According to r2SCAN with HSE06 band edges, the point defect V_F in rhombohedral lanthanum oxide fluoride has a transition level above valence band (+1/0) of 4.28 eV, a transition level below conduction band (+1/0) of 1.57 eV, a transition level above valence band (0/-1) of 5.30 eV and a transition level below conduction band (0/-1) of 0.56 eV.
According to HSE06 hybrid DFT, the point defect W_Hf in ferroelectric orthorhombic hafnium(IV) oxide has a transition level above valence band (-1/-3) of 5.17 eV and a transition level below conduction band (-1/-3) of 0.91 eV.
According to r2SCAN with HSE06 band edges, interstitial O in Ruddlesden-Popper Ba2ZrO4 (I4/mmm) (remark: further charges may be stable) has a zero phonon line (electron capture at charge -1) of 2.43 eV and a relaxation energy (electron capture at charge -1) of 2.01 eV.
According to r2SCAN+rVV10 with HSE06 band edges, the point defect Se_As in As₂SeS₂ (P2₁/c) (site 4e at 0.05 0.13 0.28) has a transition level above valence band (+1/0) of 1.01 eV, a transition level below conduction band (+1/0) of 0.78 eV, a transition level above valence band (0/-1) of 1.09 eV and a transition level below conduction band (0/-1) of 0.70 eV.
According to r2SCAN with HSE06 band edges, the point defect Cl_O in rubidium metaperiodate (I4₁/a) (in equilibrium with the phases into which the crystal would decompose) has a formation energy with Fermi level at valence band top (charge +1) of -0.27 eV, a formation energy with Fermi level at valence band top (charge 0) of 2.28 eV and a formation energy with Fermi level at valence band top (charge -1) of 4.86 eV.
At the r2SCAN meta-GGA level, the Hᵢ-Zn_Ga associate in cubic gallium monoarsenide shows a binding energy (positive if they attract) (Zn_Ga(-1) + H_i(+1) → Zn_Ga–H_i(0)) of 0.72 eV.
According to r2SCAN+rVV10, the (001) surface of PbF4 (I4/mmm) (ending in F over PbF2) has a surface energy of 0.2 J/m².
According to r2SCAN+rVV10 with HSE06 band edges, As on P's site in zinc-blende InP (F-43m) (in the growth that favours it most) has a formation energy with Fermi level at valence band top (charge 0) of 0.02 eV.
According to HSE06 hybrid DFT, the point defect C_O in palladium(II) selenite (C2/m) (site 4i at 0.11 0 0.87) has a transition level above valence band (+1/0) of 0.03 eV, a transition level below conduction band (+1/0) of 2.16 eV, a transition level above valence band (0/-1) of 1.75 eV and a transition level below conduction band (0/-1) of 0.44 eV.
At the r2SCAN with HSE06 band edges level, the point defect C_P in Mg₂ZnP₂ (magnesium zinc phosphide) (P3m1) (site 1c at 2/3 1/3 0.13) shows a transition level above valence band (0/-1) of 0.01 eV and a transition level below conduction band (0/-1) of 1.64 eV.
According to HSE06 hybrid DFT, the point defect Hᵢ in CsTmZnSe₃ (cesium thulium zinc selenide) (Cmcm) (remark: 4f levels left out) has a transition level above valence band (+1/-1) of 1.79 eV and a transition level below conduction band (+1/-1) of 1.28 eV.
In experiments on Si3N4 (phase not stated), the mean surface energy is 1.8 J/m² (clean powder). According to r2SCAN meta-GGA, a (0001)-oriented beta-trisilicon tetranitride surface (Si₃N₄-terminated, with Si₃N₄ beneath) has a surface energy of 3.0 J/m².
At the r2SCAN with HSE06 band edges level, interstitial vanadium in brannerite-type zinc metavanadate (remark: further charges may be stable) shows a transition level above valence band (+5/+4) of 1.63 eV, a transition level below conduction band (+5/+4) of 2.18 eV, a transition level above valence band (+4/+3) of 1.94 eV, a transition level below conduction band (+4/+3) of 1.87 eV, a transition level above valence band (+3/+2) of 2.03 eV and a transition level below conduction band (+3/+2) of 1.79 eV.
When CdS (wurtzite, P63mc) is measured, the electron affinity is 4.73 eV. According to HSE06 hybrid DFT, a (21-30)-oriented cadmium monosulfide surface (P6₃mc) (terminated by half a plane of CdS, with CdS beneath, from the bulk band edges) has an electron affinity of 4.5 eV.
At the r2SCAN meta-GGA level, the (001) surface of BaGe(AsO4)2 (C2/m) (ending in half a plane of Ba over O, from the bulk band edges) shows an ionization potential of 4.5 eV.
At the r2SCAN+rVV10 with HSE06 band edges level, the point defect V_Sb in InAl₂Sb₃ (indium aluminum antimonide) (Cc) (site 4a at 0.13 0.09 0.39) shows a unpaired electrons (charge +1) of 0.00, a unpaired electrons (charge 0) of 1, a unpaired electrons (charge -1) of 0.00, a unpaired electrons (charge -2) of 1 and a unpaired electrons (charge -3) of 0.00.
At the r2SCAN meta-GGA level, the (111) surface of Ca2Zn3Si (Fmmm) (ending in 2 Zn over 2 Ca) shows a surface energy of 0.9 J/m².
According to r2SCAN+rVV10, the Ba-Sr-Rh-Zn compound BaSrRhZn (R3m) has an exfoliation energy of 36.9 meV/Å², an exfoliation energy of 152 meV/atom, a layer states at Fermi level of 0.65 per eV per atom, a layer step in vacuum level of 0.01 eV and a layer net moment of 0.32 μB per formula unit.
Experimentally, ZnSe (F-43m) has an ionisation energy of 6.7 eV (approximate). At the HSE06 hybrid DFT level, a (11-20)-oriented zinc monoselenide surface (R3m) (ZnSe-terminated, with ZnSe beneath, from the bulk band edges) shows an ionization potential of 6.3 eV.
According to r2SCAN meta-GGA, a (011)-oriented surface of LaY₇O₁₂ (lanthanum yttrium oxide) (I2₁2₁2₁) (O-terminated, with YO beneath, from the bulk band edges) has an electron affinity of 0.6 eV.
According to r2SCAN with HSE06 band edges, the point defect Sn_Nb in B-diniobium pentoxide (C2/c) has a transition level above valence band (0/-1) of 1.00 eV and a transition level below conduction band (0/-1) of 3.06 eV.
At the HSE06 hybrid DFT level, As on Si's site next to In on Si's site in diamond cubic Si (Fd-3m) (remark: shallow levels aren't counted) shows an only stable charge of 0 e.
At the r2SCAN+rVV10 with HSE06 band edges level, Te vacancy in MoTe2 (P-6m2) (site 2h at 1/3 2/3 0.06) shows a transition level above valence band (0/-1) of 0.85 eV, a transition level below conduction band (0/-1) of 0.43 eV, a transition level above valence band (-1/-2) of 1.07 eV and a transition level below conduction band (-1/-2) of 0.20 eV.
According to r2SCAN meta-GGA, the point defect V_O⁰ in dicalcium ruthenate (P2₁/c) (site 4e at 0.04 0.7 0.82, O-rich) has a unrelaxed formation energy of 4.55 eV and a change of net moment of 0.0 μB.